{"formula": "BaCuAgGeS3Se", "sg": "P1", "xc": "PET-OMat-S (machine-learned potential)", "minimum optical phonon frequency ω_min at the Γ point (imaginary modes negative) [cm-1]": 42.02}
{"formula": "TaNb2S6H3", "sg": "Cm", "xc": "r2SCAN+D3(BJ)", "minimum optical phonon frequency ω_min at the Γ point (imaginary modes negative) [cm-1]": 147.0}
{"formula": "LaCd2", "sg": "Fd-3m", "xc": "PET-OMat-S (machine-learned potential)", "minimum optical phonon frequency ω_min at the Γ point (imaginary modes negative) [cm-1]": 55.06}
{"formula": "NiAl2", "sg": "Fm-3m", "xc": "PET-OMat-S (machine-learned potential)", "minimum optical phonon frequency ω_min at the Γ point (imaginary modes negative) [cm-1]": 270.5}
{"formula": "InP", "sg": "P42/mnm", "xc": "DFT-LDA", "minimum optical phonon frequency ω_min at the Γ point (imaginary modes negative) [cm-1]": 12.85}
{"formula": "SbInF6", "sg": "R-3", "case": "in the SbRhF6 lattice", "xc": "PET-OMat-S (machine-learned potential)", "minimum optical phonon frequency ω_min at the Γ point (imaginary modes negative) [cm-1]": 86.59}
{"formula": "MgCd2SeTe2", "sg": "Cm", "case": "at 2 GPa", "xc": "DFT (PBEsol)", "minimum optical phonon frequency ω_min at the Γ point (imaginary modes negative) [cm-1]": 33.23, "average κL at 300 K [W/(m·K)]": 2.776, "κl,avg (300 K, no isotope scattering) [W/(m·K)]": 2.803}
{"formula": "TiIrRhPt", "sg": "Pmmm", "case": "-3% axial strain in the [100] direction", "xc": "PET-OMAD-S (machine-learned potential)", "minimum optical phonon frequency ω_min at the Γ point (imaginary modes negative) [cm-1]": 121.6}
{"formula": "SrCu2Te2", "sg": "I4/mmm", "case": "-1.2% axial strain in the [100] direction", "xc": "HSE12s+SOC", "minimum optical phonon frequency ω_min at the Γ point (imaginary modes negative) [cm-1]": 53.31}
{"formula": "half-Heusler CuMgBi", "xc": "DFT (PBEsol)", "minimum optical phonon frequency ω_min at the Γ point (imaginary modes negative) [cm-1]": 142.9}
{"formula": "In2Al3As3Bi2", "sg": "Imm2", "xc": "SevenNet-0 (machine-learned potential)", "minimum optical phonon frequency ω_min at the Γ point (imaginary modes negative) [cm-1]": 29.27}
{"formula": "Sc3ZnGa2", "sg": "P4/mmm", "xc": "DFT (PBEsol)", "minimum optical phonon frequency ω_min at the Γ point (imaginary modes negative) [cm-1]": 108.1}